1. amorphous oxide of In and Ga in the atomic ratio 1:1, O atom (of a hydroxyl; neighbours Ga at 1.95 Å (which has 5 O), In at 2.16 Å (5 O); H at 0.975 Å; 0.98 Å from the defect) at interstitial H (charge +1; as a hydroxyl; nearest metals Ga at 2.4 Å, Ga at 2.4 Å, In at 2.8 Å, In at 2.9 Å and Ga at 3.0 Å): LAK with a full core hole on r2SCAN geometries (remark: such values missed their lab check; a learned potential made the glass; includes a lasting rearrangement of the glass) shift of the onset of the O K-edge absorption (relative to the same atom without the defect) 1.55 eV, shift of the centroid of the O K-edge absorption (relative to the same atom without the defect) 0.94 eV